DFT results

L21 MnFe2Si, magnesium-on-iron substitution (Mg_{Fe}), 1 out of 16 | PBEsol | density of states within about 0.4 eV of the Fermi energy: 0.788 states/eV per atom | spin polarization near the Fermi level: 82.02 % | total spin moment per cell: 24 Bohr magnetons | max. atomic spin moment ms: 2.468 Bohr magnetons
2H-BaNiO3, (11-20) surface plane, film thickness 5.6 Å | HSE06 | EA: 2.67 eV
ordered Ga0.5Al0.5Bi (#160), (11-20) surface plane, film thickness 11.2 Å | PBEsol | E_surf: 0.44 J/m2
CoPt2Ni (#123), (110) surface plane, film thickness 7.5 Å | r2SCAN | magnetic moment per atom: 0.94 μ_B/atom
grattarolaite (Fe3PO7), neutral phosphorus-on-iron antisite defect (P_{Fe}), supercell size: 33 atoms | WC (remark: not the ground state) | total spin moment per cell: 38 Bohr magnetons | max. atomic spin moment ms: 3.932 Bohr magnetons
Mg3V2O8 (R-3m), (0001) surface, 4.6 Å film | LDA (remark: doubtful: it includes the strain energy of another functional's geometry) | E_surf: 2.20 J/m2
TaNb14Mo (P4/mmm), neutral Nb vacancy (site 5 of 5), 32-atom cell | r2SCAN+SOC | density of states within about 0.4 eV of the Fermi energy: 1.178 states/eV per atom
NaN3 (#166), (10-10) surface plane, film thickness 10.5 Å | r2SCAN+rVV10 | EA: 2.17 eV
ordered Sc2Ga0.5Al0.5N (#187), (11-20) surface plane, film thickness 8.0 Å | LDA (remark: doubtful: it includes the strain energy of another functional's geometry) | E_surf: 1.67 J/m2
Sc3Zn7Ga2 (#12), (100) surface plane, film thickness 8.5 Å | HSEsol | computed energy gap: 0.00 eV
FeAuSb4 (P2/m), (110) surface, 9.4 Å film | PBEsol | density of states within about 0.2 eV of the Fermi energy: 0.433 states/eV per atom
Ru3Pt5 (#123), (110) surface plane, film thickness 7.7 Å | HSE06 (remark: doubtful: it includes the strain energy of another functional's geometry) | E_surf: 2.50 J/m2
Nb3Br8, 2D form | rev-vdW-DF2 | density of states within about 0.4 eV of the Fermi energy: 0.259 states/eV per atom
L12 Pt3Ag (Pm-3m), (311) surface, 7.1 Å film | optB88-vdW (remark: doubtful: it includes the strain energy of another functional's geometry) | E_surf: 1.95 J/m2
ordered Hf0.75Zr0.25O2 (#38), neutral oxygen-site vacancy (V_{O}) (site 4 of 6), 24-atom supercell, elemental reference states | MACE-MPA-0+D3(BJ) (machine-learned potential) | formation enthalpy: 6.01 eV
UCu5 (#216) | PBEsol | density of states within about 0.4 eV of the Fermi energy: 2.484 states/eV per atom
Pt5Ge2 (#15), (110) surface plane, film thickness 9.9 Å | PBEsol | E_surf: 1.85 J/m2
PoSe3 (#229), (001) surface plane, film thickness 17.6 Å | r2SCAN (remark: doubtful: the k-mesh, or the interpolation on it, may be too coarse) | E_surf: 0.20 J/m2
VFe2Ni (P4/mmm), neutral H interstitial, 32-atom cell | PBEsol+DMFT | largest paramagnetic-state d-shell local moment at long times: 0.909 Bohr magnetons | largest instantaneous d-electron local moment: 2.000 Bohr magnetons
YSc6InN8 (#160), neutral indium-on-scandium antisite defect (In_{Sc}) (site 3 of 6), 48-atom supercell, elemental reference states | r2SCAN+D3(BJ)-ATM (remark: doubtful: it includes the strain energy of another functional's geometry) | formation enthalpy: 4.71 eV
Sn2GeS2Se4, sheet | r2SCAN+D3(BJ) (remark: doubtful: it includes the strain energy of another functional's geometry) | alloy formation energy referenced to the corresponding Sn3S2Se4 and Ge3S2Se4 sheets: 9.874 meV atom⁻¹
Lu2PbCl2 (#166), 2D form, 3-layer stack | r2SCAN+rVV10 | density of states within about 0.2 eV of the Fermi energy: 0.131 states/eV per atom
AuSb2F12 (P-1), neutral Cu interstitial, 30-atom cell, from the pure elements | r2SCAN+D3(BJ) (remark: doubtful: a missing or small moment may come from starting with too little spin, or none) | formation enthalpy: -1.15 eV
TiMo3S4Se4 (#156), phosphorus-on-sulfur substitution (P_{S}) (site 1 of 4), 1 out of 16 | r2SCAN+D3(BJ)-ATM | substitutional energy: 1.67 eV
SrMgAg2Zn2 (P-3m1), (11-20) surface, 9.0 Å film | PBEsol | electron work function: 3.70 eV
YSc4In3N8 (#12) | MS0 | computed maximum bandgap in the neighbourhood of the Fermi energy: 1.535 eV | computed HOMO-LUMO energy gap ΔEHL: 1.535 eV
BaPtAuBiSb (#11), (010) surface plane, film thickness 9.6 Å | LDA | density of states within about 0.2 eV of the Fermi energy: 0.429 states/eV per atom
GeSb2Te4 (#166), neutral germanium-on-antimony antisite defect (Ge_{Sb}), 28-atom supercell, elemental reference states | PBEsol | formation enthalpy: -0.01 eV
GdCuOSe (#129), (100) surface plane, film thickness 3.9 Å | HISS | max. atomic spin moment ms: 6.896 Bohr magnetons
Co2NiCuAl4 (#38) | SG4 | density of states within about 0.4 eV of the Fermi energy: 0.498 states/eV per atom
Fe2Co3Si3 (Amm2) | PBEsol | computed energy gap: 0.00 eV
VNiSi (#62), (100) surface plane, film thickness 14.8 Å | r2SCAN (remark: doubtful: the cells may be in different spin or electronic states, so their differences needn't come from the stated change) | density of states within about 0.2 eV of the Fermi energy: 0.920 states/eV per atom